Simulation summary

## tetragonal Ni₃Pd₃CoMn in P4̄m2
DFT (PBEsol) results
density of states within about 0.2 eV of the Fermi energy: 1.107 states/eV per atom
spin polarization around the Fermi energy: -66.38 %
maximum site-projected spin moment: 3.814 μ_B

## orthorhombic Mo₂W₃ in Fmmm, (001) plane strained biaxially by +1%
DFT (PBEsol) results
unit-cell parameter a: 3.177 angstrom
unit-cell edge length b: 4.493 angstrom
cell length c: 22.08 angstrom
D_calc: 15.66 g/cm³
avg. NN distance r_NN: 2.716 angstrom
shortest bond length from W to its first coordination sphere: 2.717 angstrom

## monoclinic NbTaLi₂O₆ in C2
MACE-MPA-0 (machine-learned potential) results
frequency of the lowest Γ-point optical mode (negative values denote imaginary frequencies): 40.98 cm^-1

## trigonal InAg₅AsO₆ in P312
DFT (PBEsol) results
unit-cell parameter a: 5.565 angstrom
cell length c: 6.383 angstrom
D_calc: 8.002 g/cm³
avg. NN distance r_NN: 2.052 angstrom
shortest bond length from In to its first coordination sphere: 2.181 angstrom
longest In–neighbour distance in the first coordination sphere: 2.181 angstrom